First-principles data

r2SCAN predicts that a single antimony impurity atom in MnCo₄Ge₆ in I4̄2m, #121 has a dissolution energy of antimony of 0.69 eV, an antimony solution energy E_sol at saturation of 0.82 eV and a change in crystal volume on incorporating a single antimony impurity of 7.2 Å³.
HSE06, as a correction to r²SCAN+rVV10 predicts that the InSiSe₃ (0001) surface in P3̄1m, #162 has a HSE06 ionization potential of 6.33 eV and a HSE06 electron affinity of 4.69 eV.